DFT results

r²SCAN+rVV10 gives a surface Cu atom (bonded to H and 9 Cu, and to Si of the adsorbate; 0.2 Å above the adsorbate-free surface's top heavy atom) beside the adsorbed product of the step SiH2* → SiH* + H* (earlier: SiH4 dissociates at its bond to H, then the fragment gives H to the face) on bare Cu(111) surface (coverage 1.14 per nm²) (remark: the product may have lower forms) an internuclear distance of the copper-hydrogen bond of 1.72 Å, a minimum bond distance r<sub>min</sub>(Cu–Cu) of 2.51 Å, a largest bond length d(Cu–Cu) of 2.70 Å and a Cu–Si(ads) bond length of 2.65 Å.